First-principles data

The reaction O-H* + O-Mg(EtCp)* → (O)2Mg* + EtCpH (later ligand exchange; following O-H* + Mg(EtCp)2 → O-Mg(EtCp)* + EtCpH; the grafted Mg is bonded to one O and one OH of the surface) on amorphous SiO₂ with 4.1 × 10¹⁴ OH groups/cm² (calculated in a cell of 1.45 square nanometers) was studied in r2SCAN+rVV10 (remark: one patch of a glass that a learned potential made), where its zero-point correction to the activation barrier (from the start of the path) equals -0.12 eV and its zero-point correction to the reaction energy to the separated products equals -0.02 eV.